Compound, Case, Theory, Remark, Result
SiHCl2 adsorbed on Si-terminated C54-TiSi2(111), -, RPBE//rev-vdW-DF2, the same calculation in rev-vdW-DF2 missed its lab check, "formation energy referenced to gas-phase HCl, SiH4 and H2 -1.38 eV"
interstitial H near the interface of amorphous Al2O3 on amorphous InGaZn4O7, "2.2 Å into the amorphous InGaZn4O7 from interface 1, bonded to 1 O at charge +1, bonded to 2 Ga at charge -1", HSE06, one site in one model; this method missed its lab check, "effective electron correlation energy, U_eff, of the defect in charge state 0 -3.95 eV"